| Compound | Space group | Case | Theory | Remark | Result | measured |
|---|---|---|---|---|---|---|
| niobium monoxide (NbO) | Pm-3m | at 600 K | r²SCAN | metallic, and in good metals electrons carry most of the heat; by r2SCAN, their part is 40 W/(m K) at 300 K; the lattice part leaves out scattering by electrons, so may be too high | lattice contribution to the thermal conductivity 17 W/(m K); isotopically pure κph 17 W/(m K); κ_lat (grain size 100 nm) 13 W/(m K); lattice thermal diffusivity 5.4 mm²/s; constant-volume heat capacity 3.12 MJ/(m³ K); heat-capacity-weighted phonon–phonon linewidth in per cent of frequency 0.98 | - |
| Rh-Al compound Rh2Al5 | P6_3/mmc | at 600 K | r²SCAN | metallic, and in good metals electrons carry most of the heat; by r2SCAN, their part is 32 W/(m K) at 300 K; the lattice part leaves out scattering by electrons, so may be too high | lattice thermal conductivity along the a axis 2.5 W/(m K); lattice thermal conductivity along the b axis 2.5 W/(m K); c-axis phonon thermal conductivity kph 3.0 W/(m K) | - |
| CuAl5Se8 (copper aluminum selenide) | P-42m | at 300 K | r²SCAN | - | lattice contribution to the thermal conductivity 6.0 W/(m K); isotopically pure κph 6.2 W/(m K); κ_lat (grain size 100 nm) 3.1 W/(m K); lattice thermal diffusivity 3.8 mm²/s; constant-volume heat capacity 1.57 MJ/(m³ K); heat-capacity-weighted phonon–phonon linewidth in per cent of frequency 1.1 | - |
| magnesium aluminate (MgAl2O4) | P3m1 | at 300 K | r²SCAN | - | lattice thermal conductivity along the a axis 26 W/(m K); lattice thermal conductivity along the b axis 26 W/(m K); c-axis phonon thermal conductivity kph 25 W/(m K) | MgAl2O4 (Fd-3m): thermal conductivity = 15 W/(m K) (ceramic); MgAl2O4 (spinel, Fd-3m): thermal conductivity = 14.6 W/(m K) (300 K) |
| Ca5N2S2 | C2/m | at 600 K | r²SCAN | - | lattice thermal conductivity along the a axis 2.1 W/(m K); lattice thermal conductivity along the b axis 2.4 W/(m K); c-axis phonon thermal conductivity kph 1.9 W/(m K) | - |
| Ni7PdSi8 (nickel palladium silicide) | P-1 | at 300 K | r²SCAN | metallic, and in good metals electrons carry most of the heat; the lattice part leaves out scattering by electrons, so may be too high | lattice thermal conductivity along the a axis 6.6 W/(m K); lattice thermal conductivity along the b axis 6.7 W/(m K); c-axis phonon thermal conductivity kph 6.2 W/(m K) | - |
| InSe3 (indium selenide) | P1 | at 300 K | r2SCAN+rVV10 | - | lattice contribution to the thermal conductivity 1.1 W/(m K); isotopically pure κph 1.1 W/(m K); κ_lat (grain size 100 nm) 0.92 W/(m K); lattice thermal diffusivity 0.82 mm²/s; constant-volume heat capacity 1.37 MJ/(m³ K); heat-capacity-weighted phonon–phonon linewidth in per cent of frequency 2.2 | - |
| minrecordite (CaZn(CO3)2) | - | at 300 K | r²SCAN | - | lattice thermal conductivity along the a axis 4.5 W/(m K); lattice thermal conductivity along the b axis 4.5 W/(m K); c-axis phonon thermal conductivity kph 3.9 W/(m K) | - |
| ordered AgGa0.5Al0.5O2 | P-3m1 | at 300 K | r²SCAN | - | lattice contribution to the thermal conductivity 28 W/(m K); isotopically pure κph 28 W/(m K); κ_lat (grain size 100 nm) 18 W/(m K); lattice thermal diffusivity 10 mm²/s; constant-volume heat capacity 2.76 MJ/(m³ K); heat-capacity-weighted phonon–phonon linewidth in per cent of frequency 1.1 | - |
| IrSbS | Pca2_1 | at 600 K | r²SCAN | - | lattice contribution to the thermal conductivity 9.8 W/(m K); isotopically pure κph 9.9 W/(m K); κ_lat (grain size 100 nm) 6.0 W/(m K); lattice thermal diffusivity 4.6 mm²/s; constant-volume heat capacity 2.16 MJ/(m³ K); heat-capacity-weighted phonon–phonon linewidth in per cent of frequency 0.59 | - |
| CrSnO4 (chromium tin oxide) | P2_1/c | at 300 K | r2SCAN+U | - | lattice thermal conductivity along the a axis 15 W/(m K); lattice thermal conductivity along the b axis 14 W/(m K); c-axis phonon thermal conductivity kph 17 W/(m K) | - |
| SrAl2As2O7 | R32 | at 600 K | r²SCAN | - | lattice thermal conductivity along the a axis 2.5 W/(m K); lattice thermal conductivity along the b axis 2.5 W/(m K); c-axis phonon thermal conductivity kph 1.9 W/(m K) | - |